## SiCl4 on the hydroxylated (111) surface of cubic bixbyite Y2O3, 3.1 bridging OH nm⁻², coverage 0.52 per nm², intact
ωB97M-V//r²SCAN+rVV10 results
remark: not checked against measurements; at best metastable, as a reacted form is lower in r2SCAN+rVV10
E_slab+ads − E_slab − E_ads,free: -2.11 eV

## formation of C* and OH* from CH* and O* on the Pt(111) facet
r²SCAN+rVV10//rev-vdW-DF2 results
remark: not checked against measurements
reaction energy at infinite separation of the adsorbed species: 0.44 eV

## rearranged form of amorphous Si3N4 with NH2 and NH, recoil ejection of NH2 from the surface, kick along the outward normal to the group NH2 as a whole, which has 1 N-Si bond to the surface and whose N lies 0.75 Å below the highest atom, 1.16 nm² cell at 0 K
r²SCAN results
remark: not checked against measurements; a learned potential made the glass
E_removal (neutral NH2 to infinite separation, unrelaxed): 4.96 eV

## EtSH adsorbed on amorphous Al2O3 with 7.2 F per nm², coverage 0.90 per nm², intact
HSE06-D3//r²SCAN+rVV10 results
remark: not checked against measurements; one small patch, and a learned potential made the glass; the surface is metastable, as it has a lower form; a bond of the surface opens
E_slab+ads − E_slab − E_ads,free: -1.32 eV

## gas-phase reaction Al(CH3CH(CH3)O)(CH3)2 + Si(O)(OSiH3)3 → Al(CH3C(CH3)O)(CH3)2 + Si(OH)(OSiH3)3, second reactant: a molecular model of a non-bridging oxygen, which is an Si-O radical; surface modeled: silica
collision theory for hard spheres 5 Å across results
remark: not checked against measurements; no saddle was found, and the real rate may be far lower; the pair has a much lower bound form, so the molecule may stay on the site instead; the pair may be trapped as a complex
log10 rate constant (upper bound, cm3 molecule-1 s-1, 100 °C, high-P limit): -9.6
log10 rate constant (upper bound, cm3 molecule-1 s-1, 200 °C, high-P limit): -9.5
log10 rate constant (upper bound, cm3 molecule-1 s-1, 300 °C, high-P limit): -9.5
log10 rate constant (upper bound, cm3 molecule-1 s-1, 400 °C, high-P limit): -9.5

## rutile-structured TiO2 with 2 yttrium substituted for titanium and 1 missing oxygen atom per 16 formula units, lowest arrangement found, stress-free, space group P1, the ideal rutile cell's axes a ≤ b
GGA-PBEsol results
remark: not checked against measurements; the rutile cell is partly reconstructed; the rutile cell can't hold a distortion that may lower it; the cell is polar, so this may be a frozen ferroelectric's response; undoped rutile TiO2 comes out much too soft; includes local shifts around the defects
ionic polarization calculated from formal charges: 13.3 μC/cm2

## (101)-oriented α-cristobalite SiO2 with a single-silanol surface concentration of 4.9 × 10¹⁴ cm⁻², Ga atom (in CH4GaO; bonded to O and C, and to 2 O of the surface) of the adsorbed product of the step O-GaMe2* + H2O → O-GaMe(OH)* + CH4 (earlier: GaMe3 binds at O-H and loses Me as CH4), coverage 0.61 per nm²
r²SCAN ΔSCF on r²SCAN+rVV10 geometries results
remark: not checked against measurements; the product may have lower forms
chemical shift of the Ga 2p3/2 binding energy referenced to Ga bonded to 3 C in trimethylgallium (TMG) vapor: 0.49 eV
initial-state part of the Ga 2p3/2 shift (relative to Ga bonded to 3 C in gaseous GaMe3): 0.69 eV
final-state (screening) part of the Ga 2p3/2 shift (relative to Ga bonded to 3 C in gaseous GaMe3): -0.20 eV

## gas-phase reaction MoOCl3 + SiH4 → Mo(O)HCl2 + SiH3Cl
CCSD(T)//PBE0-D3(BJ) results
remark: not checked against measurements
enthalpy change of the reaction at 298 K: -1.0 kJ mol⁻¹

## the gas-phase ligand exchange TiI4 + BCl3 → TiClI3 + BCl2I
transition-state theory with Eckart tunneling on r²SCAN-D4//ωB97X-D3(BJ) results
remark: not checked against measurements
log10 of the high-pressure-limit rate constant (cm³ molecule⁻¹ s⁻¹) at 100 °C: -22.9
log10 of the high-pressure-limit rate constant (cm³ molecule⁻¹ s⁻¹) at 200 °C: -21.1
log10 of the high-pressure-limit rate constant (cm³ molecule⁻¹ s⁻¹) at 300 °C: -19.8
log10 of the high-pressure-limit rate constant (cm³ molecule⁻¹ s⁻¹) at 400 °C: -18.9

## ion-pair production in the gas phase (e + AgCl(PH3) → PH3⁺ + AgCl⁻ + e)
B2GP-PLYP-D3(BJ)//ωB97X-D3(BJ) results
remark: not checked against measurements
thermodynamic energy threshold E_thr at 0 K: 9.58 eV

## the aqueous conversion of [TiO(C2F3O2)(OH)(H2O)3] (distorted octahedral, singlet, ligand bound by 1 carboxyl O) to [Ti(C2F3O2)(OH)3(H2O)2] (octahedral, singlet, ligand bound by 1 carboxyl O), balanced by liquid water; ligand, in any protonation state: trifluoroacetate
r²SCAN-D4/SMD//B3LYP-D4 with no outer waters results
remark: not checked against measurements
ΔG°(25 °C): -16.9 kJ mol⁻¹

## AlF adsorbed on Rh(111)
rev-vdW-DF2 results
ΔZPVE on adsorption: 0.05 eV
net QTAIM charge on the adsorbate: 1.13 e
adsorbate-induced work function change, one adsorbate per 1.01 nm²: 0.44 eV
highest-frequency harmonic mode of the adsorbate: 834 cm⁻¹

## reaction AlH(acac)* → Al(acac)* + H* on Mo(110), acac: acetylacetonate
RPBE//rev-vdW-DF2 results
remark: this method puts whole depositions too far uphill
reaction energy at infinite separation of the adsorbed species: -0.20 eV

## SiO⁻ + Br dissociation channel of electron attachment to an isolated SiOBr molecule
PBE0-D3(BJ)//ωB97X-D3(BJ) results
remark: not checked against measurements
thermodynamic energy threshold E_thr at 0 K: 1.21 eV

## Al(N(CH3)2)Cl2 adsorbed on Al/Rh-terminated RhAl(110)
detailed balance with unit sticking on RPBE//rev-vdW-DF2 results
remark: the same calculation in rev-vdW-DF2 missed its lab check on binding energies
log₁₀ of the desorption rate coefficient in s⁻¹ at 200 °C: 8.4
log₁₀ of the desorption rate coefficient in s⁻¹ at 300 °C: 10.0
log₁₀ of the desorption rate coefficient in s⁻¹ at 400 °C: 11.2

## the gas-phase dissociative electron attachment e⁻ + (SiCl3)2O → SiCl3OSiCl2⁻ + Cl, parent molecule: hexachlorodisiloxane
ωB97M-V//ωB97X-D3(BJ) results
remark: not checked against measurements
thermodynamic energy threshold E_thr at 0 K: 1.72 eV